Crystal; Space group; Case; Theory; Surface energy γ [J m⁻²]
monoclinic Ga2SSeTe; Cm; (010) surface plane, 5.8 Å slab; GGA-PBEsol; 0.39